amorphous InGaZnO4 of low density (5.53 g/cm³), defect-free, quenched sample 1
functional: LAK ΔSCF on r2SCAN geometries
remark: such values missed their lab check; a learned potential made the glass
shift of the mean ΔBE (O 1s − In 3d) from its value in crystalline In₂O₃: 0.02 eV
shift in mean XPS binding energy difference (O 1s − Ga 2p), referenced to crystalline β-phase Ga₂O₃: -0.34 eV
shift of the mean ΔBE (O 1s − Zn 2p) from its value in crystalline ZnO: -0.43 eV

a-In–Ga–Zn–O with cation ratio In:Ga:Zn = 5:1:6, quenched sample no. 3, free of defects
functional: r2SCAN ΔSCF
remark: such values missed their lab check; a learned potential made the glass
shift of the mean ΔBE (O 1s − In 3d) from its value in crystalline In₂O₃: -0.05 eV
shift in mean XPS binding energy difference (O 1s − Ga 2p), referenced to crystalline β-phase Ga₂O₃: -0.44 eV
shift of the mean ΔBE (O 1s − Zn 2p) from its value in crystalline ZnO: -0.36 eV